r²SCAN predicts that wurtzite GaN with B on 20.8% of the cation sites (stress-free, one quasi-random Ga38B10N48 cell, single domain) (remark: not checked against measurements) has a piezoelectric constant e31 of -0.43 C/m², a piezoelectric constant e15 of -0.21 C/m² and a piezoelectric constant e31,f of a clamped film of -0.45 C/m². r²SCAN predicts that Gd–Si co-doped polar o-phase HfO2 (Pca2_1) with Gd on 12.5% and Si on 6.25% of cation sites, compensated by vacancies on 3.12% of O sites (stress-free, one quasi-random Hf26Gd4Si2O62 cell, single domain, axis 1 the long one and 3 along the polarization as counted from fluorite) (remark: not checked against measurements; the polar phase is strongly distorted) has a piezoelectric constant e31 of -1.75 C/m², a piezoelectric constant e32 of -1.56 C/m², a piezoelectric constant e15 of -0.04 C/m² and a piezoelectric constant e24 of 0.86 C/m². DFT-LDA gives polar orthorhombic (Pca21) Hf0.5Zr0.5O2 with Si on 6.25% of the cation sites and uncompensated vacancies on 3.12% of the O sites (stress-free, one quasi-random Hf15Zr15Si2O62 cell, single domain, axis 1 the long one and 3 along the polarization as counted from fluorite) (remark: not checked against measurements) a piezoelectric constant e31 of -0.67 C/m², a piezoelectric constant e32 of -1.03 C/m², a piezoelectric constant e15 of 0.00 C/m² and a piezoelectric constant e24 of 0.92 C/m². GGA-PBEsol gives wurtzite GaN with Hf on 18.8% of the cation sites and compensating vacancies on 6.25% of the cation sites (stress-free, one quasi-random Ga36Hf9N48 cell, single domain) (remark: not checked against measurements) a piezoelectric constant e31 of -0.41 C/m², a piezoelectric constant e15 of -0.28 C/m² and a piezoelectric constant e31,f of a clamped film of -0.97 C/m².